Relaxed structures from a DFT study of a Ga vacancy near the interface of HfO2 on GaAs(110)

They can include metastable forms and reference structures, such as a clean host or a free molecule. Learned potentials proposed many of the starting structures, and made any amorphous part.

A periodic cell (As48Ga47H4Hf39O78, net moment 1 μB), relaxed in r2SCAN:
216
Lattice="11.3358 0 0 0 12.0234 0 -0.0142 0.5917 27.5038" pbc="T T T"
As 7.193 0.04 0.111
Ga 8.223 2.256 0.107
As 1.253 0.083 0.318
As 6.895 4.347 0.286
Ga 2.855 1.998 0.429
As 1.375 4.005 0.436
Ga 8.526 6.126 0.622
Ga 2.602 10.072 0.602
Ga 8.859 10.276 0.608
As 7.386 8.297 0.669
Ga 2.595 6.057 0.777
As 1.194 8.043 0.806
Ga 5.856 0.159 2.215
As 9.822 2.16 2.2
Ga 0.026 0.174 2.42
As 4.319 2.118 2.421
Ga 0.011 4.063 2.433
Ga 5.654 4.182 2.401
As 4.298 10.24 2.369
As 10.013 6.118 2.512
As 4.307 6.232 2.476
Ga 5.707 8.25 2.488
As 10.189 10.083 2.659
As 7.121 0.177 4.343
Ga 8.521 2.181 4.294
As 1.279 8.314 4.314
As 1.457 0.259 4.433
Ga 2.938 2.196 4.441
As 1.476 4.191 4.396
As 7.101 4.207 4.391
Ga 2.766 6.292 4.392
Ga 2.822 10.222 4.383
Ga 8.536 6.221 4.466
As 7.127 8.235 4.478
Ga 8.591 10.219 4.471
As 9.928 2.222 6.33
Ga 0.025 0.216 6.437
Ga 5.705 0.187 6.351
Ga 0.028 4.219 6.375
Ga 5.672 4.229 6.399
As 4.224 6.257 6.413
Ga 5.677 8.235 6.446
Ga 0.059 8.253 6.422
As 4.246 10.234 6.407
As 4.299 2.209 6.461
As 9.958 6.238 6.45
As 9.942 10.239 6.515
Ga 8.496 2.224 8.329
As 7.101 0.199 8.365
As 1.46 4.222 8.363
As 7.07 4.241 8.42
Ga 8.516 6.232 8.434
Ga 2.841 10.243 8.43
As 1.414 0.222 8.478
Ga 2.857 2.202 8.459
Ga 2.865 6.229 8.46
As 1.445 8.225 8.467
As 7.085 8.242 8.457
Ga 8.535 10.227 8.507
As 9.959 2.242 10.311
Ga 0.061 4.232 10.348
Ga 5.667 12.227 10.346
Ga 5.625 4.215 10.426
As 9.926 6.209 10.434
Ga 5.643 8.266 10.442
As 4.235 2.194 10.48
As 4.25 6.246 10.498
Ga 0.05 8.181 10.496
As 9.987 10.197 10.51
As 4.194 10.252 10.463
Ga 0.018 12.244 10.528
Ga 8.489 2.307 12.239
As 7.266 12.214 12.213
As 1.51 4.201 12.319
Ga 8.383 6.243 12.347
As 7.022 4.226 12.425
As 7.017 8.259 12.447
As 1.44 8.144 12.55
Ga 2.723 10.239 12.485
Ga 8.565 10.152 12.503
Ga 2.902 2.164 12.583
Ga 2.959 6.174 12.632
As 1.352 12.266 12.632
Ga 5.66 12.134 13.942
Ga 11.311 4.514 14.14
As 10.005 2.355 14.192
As 9.657 6.257 14.402
Ga 11.167 8.21 14.415
As 4.144 10.254 14.4
Ga 5.683 4.185 14.52
Ga 5.633 8.267 14.5
As 4.326 2.094 14.573
Ga 11.109 12.242 14.629
As 4.28 6.208 14.735
As 9.78 10.206 14.683
H 8.945 2.427 15.269
O 1.151 5.068 15.415
O 6.472 11.694 15.599
H 6.587 8.494 15.714
O 7.011 4.141 15.948
O 0.394 8.026 16.312
O 0.071 0.727 16.511
Hf 4.364 11.929 16.628
Hf 8.319 5.628 16.735
Hf 1.556 6.258 16.826
O 8.653 7.899 17.214
O 9.061 3.831 17.299
Hf 10.236 9.068 17.343
O 6.517 6.311 17.43
Hf 7.236 11.629 17.386
O 3.07 1.192 17.469
O 5.843 1.206 17.474
O 2.725 10.752 17.487
Hf 6.916 2.878 17.615
O 3.227 7.492 17.64
O 8.514 1.327 17.665
Hf 10.378 2.337 17.652
O 2.881 4.92 17.703
O 5.367 10.518 17.778
O 8.98 10.668 17.814
O 5.085 3.792 17.854
O 0.22 5.534 18.039
Hf 4.629 5.947 18.023
Hf 1.284 12.192 18.061
O 1.071 2.463 18.206
Hf 3.201 3.023 18.383
Hf 3.698 9.299 18.491
O 8.706 5.956 18.744
O 0.061 10.415 18.688
Hf 7.415 7.576 18.935
O 10.794 0.928 19.13
O 10.62 7.936 19.06
O 5.274 7.768 19.24
O 7.249 11.794 19.491
Hf 10.541 5.927 19.644
Hf 9.323 11.677 19.625
O 7.155 3.22 19.654
O 10.41 3.456 19.674
O 2.151 9.068 19.878
O 7.703 9.284 19.879
O 1.924 0.669 19.986
O 4.337 2.138 20.037
O 2.244 3.746 20.049
O 4.912 5.234 19.985
O 4.203 10.365 20.228
Hf 0.714 2.402 20.443
Hf 0.162 9.141 20.388
Hf 6.28 10.475 20.654
O 7.247 6.824 20.832
Hf 8.771 3.383 20.936
O 8.93 1.24 20.984
Hf 5.523 3.447 20.966
O 0.667 6.383 21.036
O 10.135 10.588 21.107
Hf 3.488 0.575 21.242
O 9.401 5.275 21.227
Hf 5.256 6.796 21.274
O 3.286 7.059 21.466
Hf 2.258 5.157 21.56
O 5.424 12.099 21.616
O 10.04 8.025 21.702
Hf 3.122 9.159 21.766
O 5.29 8.822 21.891
O 0.158 1.266 22.09
O 0.887 3.682 22.117
O 7.212 4.33 22.116
O 4.099 4.261 22.238
O 1.137 8.906 22.246
O 7.538 10.845 22.34
O 2.888 1.857 22.581
Hf 8.178 6.256 22.584
O 3.049 11.056 22.57
O 5.932 2.306 22.708
Hf 9.196 9.555 22.77
Hf 9.665 0.879 22.881
O 9.317 2.979 22.863
Hf 0.201 7.241 23.088
O 5.862 6.491 23.191
O 7.733 8.254 23.349
O 1.771 5.872 23.381
Hf 6.258 12.256 23.411
O 9.992 6.03 23.613
Hf 0.95 2.395 23.753
O 10.024 11.127 23.821
Hf 5.784 8.637 23.94
Hf 4.221 3.015 23.96
Hf 7.585 3.17 24.006
O 3.537 8.852 23.976
O 7.905 1.126 24.062
O 10.258 8.578 24.21
O 5.562 10.591 24.331
O 4.586 0.926 24.487
O 7.806 5.306 24.481
O 10.718 1.431 24.621
Hf 3.413 11.334 24.574
O 1.729 12.421 24.674
O 4.008 5.016 24.762
O 2.43 3.187 24.851
O 0.186 4.198 24.898
O 5.915 3.505 25.029
Hf 5.81 5.666 25.196
O 0.891 7.246 25.18
Hf 2.041 5.233 25.286
O 0.966 9.857 25.319
Hf 9.817 5.062 25.368
Hf 11.316 11.647 25.408
O 5.705 7.599 25.587
O 8.807 3.352 25.794
Hf 2.536 8.517 25.751
Hf 10.76 8.544 26.129
O 3.422 10.304 26.344
O 3.14 6.719 26.404
O 9.748 6.741 26.563
O 10.049 10.412 26.631
H 3.917 2.548 26.799
H 6.527 8.946 26.938

A periodic cell (As48Ga47H4Hf39O78, charge -1, net moment 2 μB), relaxed in r2SCAN:
216
Lattice="11.3358 0 0 0 12.0234 0 -0.0142 0.5917 27.5038" pbc="T T T"
As 7.065 0.109 -0.001
Ga 8.211 2.269 0.127
As 1.271 0.121 0.295
As 6.93 4.389 0.295
Ga 2.826 2.076 0.428
As 1.312 4.067 0.449
Ga 8.712 10.364 0.518
Ga 2.637 10.122 0.582
Ga 8.583 6.143 0.737
As 7.369 8.298 0.652
Ga 2.563 6.099 0.822
As 1.216 8.132 0.844
Ga 5.842 0.181 2.178
As 9.824 2.183 2.189
As 4.323 10.239 2.35
Ga 0.021 0.212 2.378
As 4.299 2.122 2.405
Ga 5.661 4.172 2.395
Ga 11.226 4.176 2.446
As 4.323 6.209 2.477
Ga 5.716 8.237 2.487
As 10.052 10.194 2.519
As 10.128 6.356 2.559
As 7.111 0.142 4.309
Ga 8.514 2.149 4.278
Ga 2.862 10.22 4.35
As 1.444 0.209 4.403
Ga 2.912 2.165 4.424
As 7.09 4.149 4.394
As 1.456 4.152 4.372
Ga 8.549 6.127 4.375
Ga 2.85 6.186 4.442
As 1.455 8.197 4.411
Ga 8.552 10.167 4.433
As 7.132 8.163 4.472
Ga 5.705 0.151 6.326
As 9.936 2.176 6.315
Ga 0.026 0.177 6.418
As 4.288 2.157 6.445
Ga 0.04 4.176 6.368
Ga 5.692 4.163 6.407
As 9.929 6.165 6.42
Ga 0.014 8.17 6.408
Ga 5.69 8.192 6.436
As 4.254 10.187 6.399
As 4.279 6.18 6.455
As 9.952 10.187 6.454
Ga 8.519 2.176 8.323
As 7.117 12.173 8.341
Ga 2.86 2.154 8.445
As 1.467 4.177 8.364
As 7.093 4.177 8.426
Ga 8.524 6.181 8.424
As 1.444 8.174 8.438
As 7.101 8.195 8.449
Ga 2.838 10.199 8.414
Ga 2.872 6.185 8.466
Ga 8.553 10.178 8.467
As 1.415 12.197 8.465
As 9.976 2.198 10.315
Ga 0.072 4.192 10.349
Ga 5.681 12.183 10.322
Ga 5.638 4.175 10.421
As 9.937 6.168 10.431
Ga 5.657 8.23 10.433
As 4.201 10.21 10.448
As 4.247 2.15 10.468
As 4.265 6.206 10.502
Ga 0.06 8.139 10.483
As 10 10.157 10.487
Ga 0.03 12.204 10.52
Ga 8.501 2.275 12.238
As 7.277 12.181 12.199
As 1.525 4.172 12.325
Ga 8.395 6.214 12.345
As 7.034 4.193 12.427
As 7.03 8.23 12.442
As 1.453 8.116 12.545
Ga 8.58 10.122 12.483
Ga 2.744 10.209 12.482
Ga 2.915 2.13 12.57
Ga 2.975 6.149 12.633
As 1.366 12.232 12.629
Ga 5.679 12.104 13.935
Ga -0.008 4.5 14.146
As 10.018 2.339 14.196
As 9.668 6.241 14.406
Ga 11.177 8.197 14.412
As 4.157 10.232 14.407
Ga 5.697 4.168 14.521
Ga 5.651 8.247 14.498
As 4.345 2.067 14.56
Ga 11.125 12.23 14.628
As 4.295 6.188 14.742
As 9.793 10.193 14.677
H 8.964 2.402 15.281
O 1.157 5.063 15.43
O 6.494 11.694 15.598
H 6.609 8.471 15.71
O 7.022 4.139 15.956
O 0.397 8.028 16.319
O 0.079 0.729 16.518
Hf 4.364 11.942 16.623
Hf 8.327 5.633 16.743
Hf 1.56 6.265 16.832
O 8.659 7.903 17.22
O 9.07 3.838 17.306
Hf 10.239 9.076 17.345
O 6.525 6.313 17.433
Hf 7.233 11.63 17.391
O 3.077 1.207 17.474
O 5.848 1.212 17.471
O 2.73 10.766 17.489
Hf 6.918 2.884 17.623
O 3.23 7.504 17.637
O 8.52 1.333 17.683
Hf 10.385 2.344 17.655
O 2.884 4.934 17.718
O 5.085 3.799 17.849
O 5.369 10.527 17.77
O 8.983 10.678 17.815
Hf 4.635 5.959 18.024
O 0.225 5.552 18.05
Hf 1.291 12.203 18.069
O 1.075 2.482 18.21
Hf 3.203 3.037 18.396
Hf 3.703 9.309 18.495
O 0.067 10.428 18.69
O 8.709 5.962 18.754
Hf 7.413 7.582 18.944
O 10.803 0.944 19.138
O 10.615 7.952 19.072
O 5.275 7.774 19.237
O 7.248 11.805 19.496
Hf 9.322 11.699 19.624
O 7.155 3.238 19.66
O 10.414 3.478 19.682
Hf 10.545 5.943 19.656
O 2.152 9.085 19.88
O 7.697 9.296 19.875
O 1.932 0.694 19.989
O 4.344 2.163 20.04
O 4.93 5.248 19.982
O 2.247 3.769 20.064
O 4.216 10.368 20.227
Hf 0.162 9.156 20.398
Hf 0.716 2.427 20.452
Hf 6.285 10.488 20.668
O 7.247 6.845 20.844
Hf 8.773 3.41 20.943
O 8.93 1.263 20.979
Hf 5.529 3.468 20.98
O 0.667 6.413 21.044
O 10.132 10.606 21.105
O 9.406 5.301 21.241
Hf 3.489 0.61 21.252
Hf 5.256 6.797 21.293
O 3.286 7.077 21.465
Hf 2.246 5.185 21.58
O 5.423 12.117 21.619
O 10.04 8.05 21.721
Hf 3.125 9.176 21.77
O 5.291 8.83 21.895
O 0.159 1.294 22.093
O 0.871 3.714 22.122
O 7.217 4.355 22.125
O 4.109 4.308 22.247
O 1.138 8.93 22.252
O 7.542 10.87 22.344
O 2.887 1.899 22.575
Hf 8.181 6.284 22.602
O 3.043 11.08 22.558
O 5.925 2.331 22.709
Hf 9.197 9.579 22.785
Hf 9.664 0.9 22.878
O 9.319 3 22.859
Hf 0.2 7.276 23.12
O 5.869 6.511 23.204
O 1.768 5.904 23.401
O 7.73 8.282 23.364
Hf 6.253 12.288 23.416
O 9.993 6.062 23.635
Hf 0.933 2.435 23.764
O 10.032 11.156 23.814
Hf 5.772 8.658 23.945
Hf 4.22 3.055 23.97
Hf 7.605 3.198 24.029
O 3.526 8.874 23.977
O 7.908 1.15 24.056
O 10.258 8.613 24.232
O 5.553 10.617 24.312
O 4.576 0.962 24.48
O 7.81 5.339 24.497
O 10.705 1.461 24.623
Hf 3.401 11.374 24.564
O 1.719 12.458 24.658
O 2.422 3.228 24.84
O 4.01 5.049 24.802
O 0.179 4.232 24.907
O 5.92 3.532 25.025
Hf 5.819 5.687 25.232
O 0.89 7.292 25.201
Hf 2.036 5.27 25.32
O 0.964 9.897 25.348
Hf 9.817 5.102 25.405
Hf 11.307 11.681 25.419
O 5.67 7.623 25.589
O 8.813 3.378 25.79
Hf 2.538 8.56 25.773
Hf 10.742 8.588 26.164
O 3.449 10.351 26.321
O 3.117 6.765 26.439
O 9.758 6.785 26.588
O 10.008 10.457 26.603
H 3.881 2.664 26.787
H 6.455 8.876 26.96

A periodic cell (As48Ga47H4Hf39O78, charge +3), relaxed in r2SCAN:
216
Lattice="11.3358 0 0 0 12.0234 0 -0.0142 0.5917 27.5038" pbc="T T T"
As 6.982 0.227 0.001
Ga 8.227 2.346 0.03
Ga 8.431 10.38 0.025
As 1.199 0.045 0.287
As 6.918 4.416 0.287
Ga 2.831 2.014 0.442
As 1.342 3.991 0.414
Ga 8.596 6.136 0.634
Ga 2.6 10.094 0.584
As 7.389 8.277 0.696
Ga 2.599 6.001 0.814
As 1.168 8.027 0.811
Ga 5.799 0.151 2.214
As 9.774 2.218 2.188
As 4.284 10.208 2.344
Ga 0.201 0.555 2.378
As 4.302 2.101 2.414
Ga 5.686 4.153 2.4
Ga 0.075 4.053 2.467
As 4.328 6.177 2.477
Ga 5.673 8.224 2.498
As 10.024 6.098 2.607
As 11.111 8.317 2.751
As 7.116 0.142 4.305
Ga 8.538 2.154 4.344
As 1.406 0.155 4.441
As 1.484 4.095 4.443
As 7.078 4.12 4.414
Ga 2.858 10.185 4.376
Ga 2.945 2.119 4.457
Ga 2.887 6.108 4.466
Ga 8.502 6.1 4.547
As 1.448 8.124 4.534
As 7.082 8.113 4.489
Ga 8.301 10.149 4.837
As 9.919 2.17 6.364
Ga 0.04 4.144 6.434
As 4.228 10.162 6.41
Ga 5.693 12.14 6.381
Ga 0.004 0.199 6.492
As 4.289 2.119 6.475
Ga 5.682 4.139 6.455
As 4.257 6.144 6.486
As 9.93 6.132 6.501
Ga 5.644 8.158 6.516
As 9.986 10.165 6.522
Ga 0.011 8.121 6.554
Ga 8.491 2.16 8.384
As 1.465 4.153 8.398
As 7.108 12.15 8.367
Ga 2.851 2.131 8.49
As 7.069 4.153 8.458
Ga 2.86 6.159 8.523
Ga 8.488 6.153 8.498
As 1.449 8.154 8.508
As 7.08 8.172 8.483
Ga 2.826 10.186 8.46
As 1.407 12.178 8.492
Ga 8.519 10.155 8.553
As 9.962 2.186 10.338
Ga 0.053 4.176 10.383
Ga 5.659 12.168 10.355
As 4.232 2.132 10.491
Ga 5.609 4.158 10.459
As 4.251 6.189 10.53
As 9.923 6.15 10.46
Ga 0.039 8.12 10.537
Ga 5.626 8.218 10.477
As 9.995 10.141 10.517
As 4.187 10.2 10.47
Ga 0.007 12.196 10.556
As 7.267 12.175 12.201
Ga 8.476 2.27 12.258
As 1.508 4.158 12.335
As 7.016 4.185 12.437
Ga 8.367 6.204 12.367
As 7.014 8.22 12.458
Ga 8.548 10.114 12.505
Ga 2.717 10.2 12.504
Ga 2.888 2.121 12.593
As 1.444 8.105 12.559
As 1.351 12.222 12.636
Ga 2.948 6.133 12.663
Ga 5.651 12.1 13.919
Ga 11.303 4.494 14.149
As 9.996 2.337 14.198
As 9.659 6.244 14.4
Ga 11.16 8.199 14.401
As 4.142 10.227 14.408
Ga 5.672 4.167 14.523
Ga 5.633 8.25 14.512
As 4.33 2.066 14.558
Ga 11.104 12.232 14.622
As 4.284 6.19 14.747
As 9.777 10.197 14.665
H 8.939 2.39 15.282
O 1.147 5.058 15.413
O 6.47 11.688 15.578
H 6.592 8.479 15.721
O 7.006 4.148 15.943
O 0.398 8.033 16.289
O 0.078 0.744 16.497
Hf 4.365 11.955 16.606
Hf 8.315 5.638 16.718
Hf 1.561 6.274 16.797
O 8.658 7.917 17.193
O 9.052 3.844 17.294
Hf 10.238 9.086 17.303
O 5.857 1.222 17.445
O 6.521 6.33 17.428
Hf 7.231 11.637 17.358
O 3.087 1.219 17.464
O 2.726 10.781 17.461
Hf 10.389 2.363 17.615
Hf 6.923 2.892 17.603
O 3.234 7.519 17.616
O 8.54 1.331 17.683
O 2.888 4.942 17.684
O 5.375 10.54 17.783
O 8.97 10.672 17.792
O 5.096 3.813 17.863
O 0.238 5.559 18.032
Hf 4.627 5.973 17.997
Hf 1.298 12.228 18.042
O 1.084 2.5 18.186
Hf 3.207 3.054 18.363
Hf 3.695 9.328 18.453
O 8.717 5.983 18.729
O 0.055 10.464 18.659
Hf 7.427 7.607 18.905
O 10.638 7.972 19.031
O 10.817 0.982 19.118
O 5.273 7.801 19.23
O 7.256 11.83 19.469
O 7.149 3.254 19.646
Hf 10.548 5.964 19.616
Hf 9.332 11.733 19.555
O 10.42 3.504 19.656
O 2.144 9.096 19.847
O 7.69 9.302 19.892
O 1.926 0.704 19.98
O 4.332 2.168 20.047
O 2.253 3.783 20.038
O 4.87 5.266 19.988
O 4.175 10.417 20.207
Hf 0.157 9.202 20.34
Hf 0.717 2.447 20.407
Hf 6.262 10.521 20.598
O 7.243 6.839 20.804
Hf 8.776 3.423 20.895
Hf 5.518 3.492 20.94
O 8.93 1.289 20.952
O 0.668 6.407 21.04
O 10.12 10.646 21.062
Hf 3.485 0.613 21.23
O 9.409 5.311 21.213
Hf 5.254 6.856 21.226
O 3.281 7.108 21.45
Hf 2.284 5.193 21.535
O 10.039 8.064 21.649
O 5.423 12.138 21.596
Hf 3.112 9.201 21.712
O 5.28 8.875 21.869
O 0.17 1.312 22.071
O 0.907 3.729 22.108
O 7.209 4.36 22.097
O 1.128 8.965 22.229
O 4.099 4.29 22.26
O 7.516 10.871 22.327
Hf 8.18 6.279 22.539
O 2.891 1.875 22.611
O 3.079 11.085 22.594
O 5.935 2.34 22.709
Hf 9.179 9.608 22.682
Hf 9.668 0.932 22.824
O 9.317 3.02 22.84
Hf 0.198 7.267 23.004
O 5.857 6.538 23.168
O 7.744 8.285 23.312
O 1.79 5.933 23.373
Hf 6.268 12.286 23.377
O 9.996 6.083 23.591
Hf 0.963 2.446 23.714
O 10.038 11.164 23.765
Hf 7.566 3.198 23.948
Hf 5.826 8.682 23.885
O 3.536 8.831 23.923
O 7.914 1.154 24.036
Hf 4.223 3.065 23.957
O 10.222 8.626 24.152
O 5.549 10.627 24.33
O 7.817 5.331 24.449
O 4.61 0.983 24.503
O 10.726 1.475 24.596
Hf 3.45 11.413 24.563
O 1.723 12.419 24.696
O 3.998 5.092 24.816
O 2.431 3.237 24.851
O 0.192 4.242 24.873
O 5.918 3.571 25.019
Hf 5.828 5.724 25.138
O 0.848 7.291 25.169
Hf 9.812 5.09 25.319
Hf 2.022 5.276 25.261
Hf 11.285 11.697 25.333
O 0.916 9.858 25.411
O 5.709 7.661 25.56
Hf 2.542 8.556 25.584
O 8.822 3.374 25.764
Hf 10.697 8.559 26.023
O 3.358 10.292 26.337
O 3.049 6.844 26.471
O 9.743 6.755 26.558
O 9.92 10.457 26.555
H 3.837 2.43 26.784
H 6.521 8.715 26.962

A periodic cell (As48Ga47H4Hf39O78, charge +1), relaxed in r2SCAN:
216
Lattice="11.3358 0 0 0 12.0234 0 -0.0142 0.5917 27.5038" pbc="T T T"
Ga 8.178 2.155 0.074
As 1.268 0.097 0.294
As 7.054 4.346 0.314
Ga 2.852 2.031 0.425
As 1.326 4.003 0.416
Ga 8.707 10.208 0.501
Ga 2.637 10.131 0.598
Ga 2.577 6.003 0.835
As 1.186 8.059 0.838
As 7.706 7.951 0.862
Ga 9.064 5.731 0.988
As 9.79 2.131 2.148
Ga 5.859 0.158 2.169
Ga 10.962 4.282 2.164
Ga 5.688 4.162 2.329
As 4.372 10.188 2.315
Ga 0.088 0.295 2.397
As 4.319 2.115 2.391
Ga 5.767 8.155 2.408
As 4.324 6.181 2.48
As 10.034 10.307 2.582
As 11.114 8.103 2.811
As 1.268 4.276 4.198
As 7.085 0.187 4.327
Ga 8.551 2.153 4.277
Ga 2.845 2.294 4.346
Ga 2.944 10.325 4.348
As 1.467 0.274 4.414
As 7.091 4.149 4.37
Ga 2.805 6.2 4.428
As 1.5 8.32 4.538
As 7.084 8.27 4.477
Ga 8.535 10.264 4.524
Ga 8.268 6.205 4.788
Ga 5.673 0.238 6.338
As 9.932 2.211 6.319
Ga 0.047 4.19 6.321
Ga 0.045 0.235 6.444
As 4.228 2.242 6.394
Ga 5.666 4.219 6.43
As 4.241 6.227 6.437
As 4.251 10.261 6.416
As 9.984 6.222 6.455
Ga 5.645 8.248 6.484
Ga 0.026 8.272 6.526
As 9.95 10.257 6.506
As 7.089 0.217 8.344
Ga 8.514 2.219 8.338
As 1.45 4.223 8.334
Ga 2.855 2.214 8.444
As 7.082 4.219 8.426
Ga 2.835 10.256 8.445
As 1.419 0.226 8.48
Ga 2.866 6.219 8.481
Ga 8.492 6.231 8.464
As 1.455 8.22 8.498
As 7.083 8.245 8.463
Ga 8.521 10.242 8.504
As 9.966 2.236 10.316
Ga 0.06 4.226 10.336
Ga 5.669 12.229 10.34
Ga 5.628 4.21 10.438
As 9.931 6.205 10.437
As 4.234 2.192 10.465
As 4.257 6.238 10.504
Ga 0.043 8.183 10.519
Ga 5.639 8.266 10.459
As 9.984 10.2 10.501
As 4.199 10.252 10.463
Ga 0.018 12.244 10.535
Ga 8.493 2.302 12.245
As 7.269 12.212 12.206
As 1.512 4.199 12.307
As 7.025 4.217 12.432
Ga 8.378 6.237 12.354
As 7.022 8.255 12.452
Ga 8.565 10.15 12.502
Ga 2.728 10.238 12.492
Ga 2.901 2.162 12.576
Ga 2.962 6.169 12.637
As 1.446 8.141 12.555
As 1.357 12.26 12.631
Ga 5.664 12.128 13.937
Ga 11.318 4.51 14.137
As 10.013 2.351 14.194
As 9.663 6.251 14.403
Ga 11.17 8.205 14.415
As 4.151 10.249 14.402
Ga 5.682 4.181 14.528
Ga 5.637 8.261 14.506
As 4.328 2.088 14.565
Ga 11.115 12.24 14.632
As 4.281 6.204 14.739
As 9.786 10.204 14.681
H 8.954 2.427 15.273
O 1.156 5.057 15.417
O 6.477 11.696 15.598
H 6.595 8.483 15.719
O 7.014 4.14 15.956
O 0.402 8.02 16.311
O 0.083 0.731 16.516
Hf 4.372 11.933 16.624
Hf 8.324 5.625 16.739
Hf 1.57 6.253 16.819
O 8.663 7.89 17.221
O 9.061 3.826 17.308
Hf 10.243 9.06 17.339
O 6.525 6.307 17.444
Hf 7.239 11.624 17.383
O 3.086 1.196 17.476
O 5.856 1.205 17.475
O 2.733 10.756 17.488
Hf 6.926 2.876 17.623
O 3.242 7.494 17.642
O 8.534 1.318 17.687
Hf 10.39 2.339 17.651
O 2.893 4.921 17.709
O 5.375 10.517 17.779
O 8.979 10.655 17.811
O 5.097 3.792 17.87
O 0.236 5.535 18.042
Hf 4.639 5.948 18.039
Hf 1.299 12.2 18.064
O 1.087 2.468 18.213
Hf 3.214 3.026 18.39
Hf 3.708 9.302 18.483
O 0.058 10.425 18.691
O 8.719 5.952 18.753
Hf 7.425 7.571 18.947
O 10.814 0.939 19.136
O 10.64 7.937 19.061
O 5.283 7.763 19.255
O 7.26 11.786 19.492
Hf 10.554 5.926 19.643
Hf 9.338 11.684 19.602
O 7.157 3.218 19.667
O 10.423 3.464 19.677
O 2.156 9.073 19.873
O 7.712 9.273 19.905
O 1.937 0.67 19.997
O 4.91 5.229 20.006
O 4.344 2.138 20.059
O 2.261 3.748 20.062
O 4.208 10.366 20.231
Hf 0.725 2.407 20.443
Hf 0.168 9.154 20.384
Hf 6.286 10.476 20.655
O 7.253 6.812 20.844
Hf 8.782 3.382 20.933
O 8.94 1.243 20.977
Hf 5.531 3.448 20.98
O 0.675 6.375 21.052
O 10.135 10.6 21.102
O 9.417 5.274 21.235
Hf 3.497 0.581 21.256
Hf 5.266 6.793 21.292
O 3.291 7.064 21.459
Hf 2.275 5.157 21.57
O 5.435 12.102 21.623
O 10.052 8.027 21.692
Hf 3.133 9.157 21.745
O 5.301 8.821 21.899
O 0.174 1.269 22.093
O 0.901 3.684 22.125
O 7.223 4.326 22.124
O 4.116 4.278 22.278
O 1.146 8.914 22.253
O 7.533 10.835 22.358
O 2.906 1.849 22.613
Hf 8.195 6.241 22.587
O 3.083 11.046 22.606
O 5.934 2.306 22.731
Hf 9.197 9.559 22.746
Hf 9.677 0.876 22.865
O 9.328 2.974 22.86
Hf 0.206 7.229 23.067
O 5.87 6.495 23.219
O 1.788 5.881 23.395
O 7.751 8.245 23.35
Hf 6.264 12.255 23.417
O 10.007 6.03 23.628
Hf 0.953 2.402 23.755
O 10.043 11.117 23.807
Hf 5.826 8.636 23.941
O 3.552 8.763 23.937
Hf 4.238 3.045 23.991
Hf 7.597 3.158 24.006
O 7.92 1.113 24.051
O 10.239 8.572 24.202
O 5.53 10.59 24.324
O 4.606 0.959 24.526
O 7.827 5.301 24.485
O 10.72 1.422 24.623
Hf 3.433 11.396 24.587
O 1.716 12.403 24.694
O 2.434 3.211 24.846
O 0.192 4.188 24.892
O 4.021 5.056 24.864
O 5.935 3.531 25.043
Hf 5.856 5.68 25.228
O 0.891 7.265 25.178
Hf 2.034 5.241 25.308
Hf 9.819 5.035 25.377
O 0.943 9.827 25.407
Hf 11.288 11.638 25.407
O 5.73 7.624 25.61
Hf 2.561 8.526 25.618
O 8.812 3.312 25.778
Hf 10.711 8.512 26.099
O 3.382 10.277 26.339
O 3.079 6.817 26.492
O 9.863 6.664 26.625
O 10 10.389 26.607
H 3.886 2.619 26.77
H 7.02 8.228 27.053
As 7.044 12.576 27.496
